compound, symmetry, system, method, ionization potential [eV]
orthorhombic WO3(110) surface, Pbcn, "WO termination above 2 O, from the bulk band edges", hybrid DFT (HSE06), 9.54
Ba3Ga2N4(111) surface, Pnna, "Ba termination above Ga and N, from the bulk band edges", DFT (r2SCAN), 2.14
SnVO(PO4), P-1, "(001) surface, ending in half a plane of SnO over SnO, from the bulk band edges", hybrid DFT (HSE06), 4.99
Ag3FeF8, P1, "(100) surface, ending in Ag over F, from the bulk band edges", DFT (r2SCAN), 7.04